First-principles data

CN5Ti2W4 (space group No. 156), Cl substitutional on C, 1 in 4
functional: SG4
remark: doubtful: it includes the strain energy of another functional's geometry
energy of substitution: 1.91 eV

magnesium oxide MgO2 (space group No. 205), Be substitutional on Mg, 1 in 16
functional: PBEsol
energy of substitution: 1.41 eV